Computed values

With r²SCANh, we obtain for Y$_3$In$_2$Ga$_3$O$_{12}$ garnet a V/N of 12 Å³ per atom.